{"formula": "As2InPd7Sb2(100) slab", "sg": "No. 12", "case": "t_film = 8.1 Å", "xc": "PBEsol", "density of states within about 0.2 eV of the Fermi energy [states/eV per atom]": 0.393}
{"formula": "Bi2Ga2HfPt4Zr3", "sg": "No. 5", "xc": "r2SCAN+D3(BJ)-ATM", "average volume per atom [Å³ per atom]": 21.1}
{"formula": "Ti2Mo5CrN8", "sg": "P3m1", "xc": "r2SCAN", "a-axis length [Å]": 2.844, "unit cell dimension c [Å]": 22.15}
{"formula": "Y3Co3In", "sg": "Cmcm", "case": "Ga substituting for In, 1 in 6", "xc": "PBEsol", "substitution energy [eV]": -0.43}
{"formula": "scandium(III) selenide", "sg": "No. 11", "xc": "PET-OMat-S (machine-learned potential)", "average volume per atom [Å³ per atom]": 25.1}
{"formula": "Cl6MnTlV", "sg": "No. 149", "case": "neutral chlorine vacancy (Vac_Cl), 27 atoms/cell", "xc": "LDA", "density of states within about 0.4 eV of the Fermi energy [states/eV per atom]": 0.456, "DOS spin polarization near EF [%]": 99.89, "cell spin magnetic moment [Bohr magnetons]": 22, "maximum spin magnetic moment on a single atom [Bohr magnetons]": 4.459}
{"formula": "Cu6InO8", "sg": "No. 225", "case": "substitutional carbon on the oxygen site (CO), 3.12% C doping", "xc": "r2SCAN+D3(BJ)", "density of states within about 0.4 eV of the Fermi energy [states/eV per atom]": 0.409}
{"formula": "CrMoAs2", "sg": "Pmc21", "case": "(010) surface, 6.2 Å film", "xc": "PBEsol", "γ_surf [J/m^2]": 2.50}
{"formula": "GeNi4Si", "sg": "No. 99", "case": "substitutional iron on the nickel site (FeNi) (12-fold site), 1/16 substitution", "xc": "r2SCAN+rVV10", "remark": "doubtful: it includes the strain energy of another functional's geometry", "substitution energy [eV]": 1.36}
{"formula": "TaNbC2", "sg": "I41/amd", "case": "(101) surface, 8.0 Å film", "xc": "optB88-vdW", "remark": "doubtful: it includes the strain energy of another functional's geometry", "γ_surf [J/m^2]": 2.61}
{"formula": "Ag2GeHgTe4", "sg": "No. 82", "case": "neutral mercury vacancy (VHg), relative to the pure elements, supercell of 32 atoms", "xc": "r2SCAN+D3(BJ)+SOC", "energy of formation [eV]": 1.06}
{"formula": "AlAs2Ga5P4", "sg": "No. 8", "xc": "HSE06", "a-axis length [Å]": 6.780, "unit-cell edge length b [Å]": 11.75, "unit cell dimension c [Å]": 6.782, "theoretical density [g/cm3]": 4.233, "average nearest-neighbor distance ⟨dNN⟩ [Å]": 2.380, "lattice angle β of the conventional cell [°]": 109.4}